First-principles data

Crystal, Case, Method, Remark, Result
amorphous InGaZnO4, "Zn atom (neighbours O at 1.89, 1.90 and 1.92 Å; nearest metal Zn at 2.89 Å; 2.37 Å from the defect) at interstitial H (charge 0; as H on metal; nearest metals Zn at 1.8 Å, Zn at 2.4 Å, Ga at 2.4 Å, In at 2.5 Å and In at 2.9 Å)", DFT (r2SCAN), a learned potential made the glass; the isotropic part lacks core polarization; this form is never the stable one in HSE06, ⁶⁷Zn isotropic hyperfine parameter A_iso -14.6 MHz; zinc-67 principal hyperfine parameter A of smallest magnitude -13.7 MHz; principal ⁶⁷Zn HFCC (middle in magnitude) -14.0 MHz; ⁶⁷Zn HFC tensor principal value of greatest magnitude -16.1 MHz
"adsorption structure of H2O2 on dehydrated a-SiO2 bearing 1.4 free OH nm⁻² and strained, surface-exposed silicon atoms", 0.69 intact molecules per nm², r²SCAN+rVV10, "one small patch, and a learned potential made the glass; the surface is metastable, as it has a lower form", shortest O-Si bond length between adsorbate and surface 1.82 Å; shortest H···acceptor distance in an O-H···O hydrogen bond from the adsorbate 1.62 Å; largest change in d(O–H) from the free to the adsorbed molecule 0.048 Å; maximum adsorption-induced O–O bond length change 0.005 Å
Ru(CH3)F4* + H* → RuF4* + CH4* step on the (0001) surface of Ru, -, RPBE//rev-vdW-DF2, this method puts whole depositions too far uphill, ΔrE for separately adsorbed species -0.26 eV
Ti at the Σ5 (210)[001] symmetric tilt grain boundary in bcc Mo, "substituting for Mo, 1.13 solute atoms per nm²", PBEsol + Landauer transport, the same calculation in r2SCAN missed its lab check on pure metals' clean boundaries; the solute hardly binds there; the solute's site lies off the boundary plane; may not be converged, excess specific resistance relative to the clean boundary 0.034 fΩ m²; specific resistance 0.942 fΩ m²; 1 − T̄ (T̄ = mean electron transmission probability) 54.1 %; area-normalized Landauer conductance 0.5746 ×10¹⁵ S/m²
gas-phase dissociative electron attachment e⁻ + ZrCpH → ZrCp⁻ + H, -, r²SCAN-D4//ωB97X-D3(BJ), not checked against measurements, thermodynamic energy threshold E_thr at 0 K 2.41 eV
"model of the native oxide film on cobalt, wurtzite CoO(0001) with bridging OH at a surface density of 5.7 nm⁻²", "reaction O-H* + Ru(EtCp)2 → O-Ru(EtCp)* + EtCpH (Ru(EtCp)2 = bis(ethylcyclopentadienyl)ruthenium) at a full inhibitor layer of acetic acid (bound by AcOH + OH* → C2H3O2* + H2O; 5.7 per nm²), less one molecule per cell,, surface cell area 1.40 nm²", HSE06-D3(BJ)//r²SCAN+rVV10, not checked against measurements, ΔEr for forming the adsorbed products from the non-interacting reactants 1.51 eV; overall energy change of reaction from isolated reactants to isolated products 2.24 eV
one Co atom on free-standing monolayer 1H-MoSe2 with a vacancy of one Mo and all its six Se neighbours, where it lands, r²SCAN+rVV10, -, QTAIM charge of Co 0.26 e; Hirshfeld-partitioned spin magnetization on Co 2.10 Bohr magnetons; net spin moment 3 Bohr magnetons; distance of closest approach between Co and Se atoms 2.35 Å; distance of closest approach between Co and Mo atoms 2.43 Å
diamond cubic silicon, "N–vacancy defect pair (N_Si–V_Si), ground-state configuration in each charge state", hybrid DFT (HSE06), the spin is unsure, "acceptor level (0/-) above Ev 0.78 eV; dε(0/-1)/dP, referenced to the VBM -45 meV/GPa; pressure coefficient of EC − ε(0/-1) 27 meV/GPa"
amorphous HfO2 with 6.7 OH/nm², "reaction C6H12BO3* + H* → C6H13BO3 at a full inhibitor layer of pinacolborane (bound by HBpin + H* → BC6H12O2* + H2; 3.3 per nm²), surface cell area 1.19 nm²", ωB97M-V//r²SCAN+rVV10, r2SCAN+rVV10 missed its lab check on layers' densities and losses; one patch of a glass that a learned potential made, "energy barrier 1.21 eV; reaction energy ΔE, products in the adsorbed state 0.74 eV; ΔE_rxn to the separated products 2.40 eV; energy of desorption of the volatile product 1.66 eV"
the reaction Ti(N(CH3)2)2(NH2)Cl2* → Ti(N(CH3)2)2Cl2* + NH2* on N/Ti-terminated TiN(100), -, harmonic transition-state theory on rev-vdW-DF2, this method missed its lab check on barriers, "log10(k1/s⁻¹), forward step, T = 200 °C 1.0; log10(k1/s⁻¹), forward step, T = 300 °C 3.2; log10(k1/s⁻¹), forward step, T = 400 °C 4.6; log10 of the reverse rate coefficient in s⁻¹ per surface site at 300 °C, for unit coverages of the reacting species 5.5"